1. cubic AlRu in Pm-3m, random substitution of aluminum by molybdenum, concentration 12% on the aluminum sublattice, 6.1 per 100 sites overall: r²SCAN on PBEsol geometries rough share of the projected density of states at the Fermi level (on Ru) 97 %, rough share of the projected density of states at the Fermi level (on Al) 0.0 %, rough share of the projected density of states at the Fermi level (on Mo) 3 %
2. α-quartz SiO2 in P3221, C on Si's site next to C on Si's site, charge +1, spin 1/2, about C1 symmetry, nucleus: Si with 4 O at 1.60 to 1.66 Å, 1.66 Å from the atom with the most spin: DD-PBE0 on HSE06 geometries (remark: the isotropic part lacks core polarization) isotropic ²⁹Si hyperfine coupling a 42.3 MHz, axial ²⁹Si hyperfine coupling b (A∥ = a + 2b) -0.66 MHz
3. SiO2-on-Si(001) system compressed by 1.5% along both in-plane axes, Si atom (bonded to 3 O at 1.63 to 1.64 Å and 1 Si at 2.43 Å; 1.4 Å into the amorphous SiO2 from the interface) in a stack: HSE06 hybrid DFT (remark: one small model of the interface) intrinsic-atomic-orbital (IAO) charge of Si (ground state) 1.50 e
4. AlH2(N,N′-dimethylacetamidinate) adsorbed on Al/Ir-terminated IrAl(110), Me-amd: N,N'-dimethylacetamidinate: RPBE//rev-vdW-DF2 (remark: the same calculation in rev-vdW-DF2 missed its lab check; a bond is so stretched that an adsorbate may be little more than its pieces) adsorption energy (negative if bound) -3.07 eV, formation energy (against Al(s), CH4(g), NH3(g) and H2(g)) 1.91 eV
5. hexagonal Ru in P6_3/mmc, free-standing (10-10) slab, 0.23 nm thick,, 2-atomic-layer slab, Ru-terminated on both sides with an unrelaxed first interlayer spacing of 0.78 Å: r2SCAN meta-GGA (remark: not checked against measurements; the relaxation wasn't fully converged; magnetic here, unlike the bulk, perhaps spuriously) excess energy over the bulk crystal (0 K) 2.133 eV/atom, excess energy per nominal surface area (0 K) 2.96 J/m²
6. tetragonal P42/nmc ZrO2 with In substituting 12.5% of the cation sites and charge-compensating vacancies on 3.12% of the O sites, relaxed lattice parameters and positions (zero stress), one Zr28In4O62 SQS, no configurational averaging: r²SCAN+rVV10 mean Bader charge of In 2.00 e, mean Bader charge of Zr 2.69 e, mean Bader charge of O -1.35 e
7. Cl-terminated Ge(100)-(2×1), one Cl per dimer atom, etch step H(g) → H (on its neighbour Ge), with the surface's Ge-Ge parted (the first reaction of H• near the Ge-Ge back bond of (*Ge)2GeCl2; once the site has reacted with 1 Cl2), periodic surface cell, 1.28 nm² in area: rev-vdW-DF2//r²SCAN+rVV10 (remark: not checked against measurements; includes the strain of a crowded layer) adsorption energy before reaction (negative if bound) -0.07 eV, reaction energy (from the separated reactants to the product) -1.23 eV
8. gas-phase ion-pair formation e⁻ + ScCp2 → ScCp⁺ + Cp⁻ + e⁻: PBE0-D3(BJ)//ωB97X-D3(BJ) (remark: not checked against measurements) thermochemical threshold energy at 0 K 8.12 eV